DFT results

Compound	Case	Functional	Remark	Result
a 5-layer stack of WS2 in AbA CaC BcB AbA BaB stacking	sites lettered from the bottom, anions in capitals	LDA	not checked against measurements	out-of-plane distance between the interfacial atomic planes of layers 1 and 2 from the bottom 2.937 Å; out-of-plane distance between the interfacial atomic planes of layers 2 and 3 from the bottom 2.940 Å; out-of-plane distance between the interfacial atomic planes of layers 3 and 4 from the bottom 2.942 Å; out-of-plane distance between the interfacial atomic planes of layers 4 and 5 from the bottom 2.949 Å
5-layer stack of BN in Ab Ca Bc Ca Ab stacking	atomic planes listed from the bottom, A/B/C for anions and a/b/c for cations	r2SCAN+rVV10	-	out-of-plane distance between the interfacial atomic planes of layers 1 and 2 from the bottom 3.277 Å; out-of-plane distance between the interfacial atomic planes of layers 2 and 3 from the bottom 3.261 Å; out-of-plane distance between the interfacial atomic planes of layers 3 and 4 from the bottom 3.261 Å; out-of-plane distance between the interfacial atomic planes of layers 4 and 5 from the bottom 3.277 Å
4-layer MoS2 with AbA BaB AcA CaC stacking	atomic planes listed from the bottom, A/B/C for anions and a/b/c for cations	optB86b-vdW	not checked against measurements	out-of-plane distance between the interfacial atomic planes of layers 1 and 2 from the bottom 3.060 Å; out-of-plane distance between the interfacial atomic planes of layers 2 and 3 from the bottom 3.038 Å; out-of-plane distance between the interfacial atomic planes of layers 3 and 4 from the bottom 3.059 Å
5-layer stack of WSe2 in AbA BcB CaC BcB CbC stacking	atomic planes listed from the bottom, A/B/C for anions and a/b/c for cations	r2SCAN+rVV10	-	out-of-plane distance between the interfacial atomic planes of layers 1 and 2 from the bottom 3.279 Å; out-of-plane distance between the interfacial atomic planes of layers 2 and 3 from the bottom 3.271 Å; out-of-plane distance between the interfacial atomic planes of layers 3 and 4 from the bottom 3.273 Å; out-of-plane distance between the interfacial atomic planes of layers 4 and 5 from the bottom 3.266 Å
3L WSe2/MoSe2/WSe2 (AbA BcB CbC, bottom → top)	stacking order: bottom → top, anions: uppercase, in-plane lattices: strained to match	r2SCAN+rVV10	not checked against measurements	out-of-plane distance between the interfacial atomic planes of layers 1 and 2 from the bottom 3.261 Å; out-of-plane distance between the interfacial atomic planes of layers 2 and 3 from the bottom 3.258 Å
4-layer stack of InSe in AbbA BccB AbbA BaaB stacking	atomic planes listed from the bottom, A/B/C for anions and a/b/c for cations	r2SCAN+rVV10	-	out-of-plane distance between the interfacial atomic planes of layers 1 and 2 from the bottom 3.122 Å; out-of-plane distance between the interfacial atomic planes of layers 2 and 3 from the bottom 3.114 Å; out-of-plane distance between the interfacial atomic planes of layers 3 and 4 from the bottom 3.166 Å